Simulation summary

At the LAK ΔSCF on r2SCAN geometries level, a Ga atom (with a share of the trapped electrons; neighbours O at 1.86, 1.87 and 1.88 Å; nearest metal Ga at 2.40 Å; 2.53 Å from the defect) at an O vacancy holding one H (charge -1; as H on metal; the missing O was bonded to 1 In and 2 Ga; nearest metals Ga at 1.6 Å, In at 2.1 Å, Ga at 2.5 Å, Zn at 3.4 Å and In at 3.5 Å) in low-density non-crystalline InGaZnO4 (mass density 5.53 g/cm³) (remark: not checked against measurements; a learned potential made the glass; metals trap two of the electrons, and in HSE06 such forms are almost never as stable as charge +1; includes a lasting rearrangement of the glass; without the cell's charged background, about 0.2 eV higher per unit of positive charge) shows a gallium 2p core-level binding energy minus its mean value in the film without defects of -0.69 eV.